Computed values

Crystal & Functional & Remark & Result \\
\hline
hexagonal Sm (0001) on top of cubic CaS (100) & r2SCAN+rVV10 & - & d_min (film–substrate) 2.86 Å; interface dipole potential step ΔV 1.15 eV \\
delafossite PtCoO2 (0001) on top of rhombohedral Al2O3 (01-12), lattice match 3 & r2SCAN+rVV10 & this method failed a lab check: work of separation & interfacial work of separation 3.04 J/m^2 \\
R-3m PdCoO2(0001) on F-43m AlSb(111)A, fit 3 & r2SCAN+rVV10 & this method failed a lab check: work of separation & interfacial work of separation 3.58 J/m^2 \\
L21 Ru2VGe & r2SCAN & - & volume per atom 13.4 Å^3/atom \\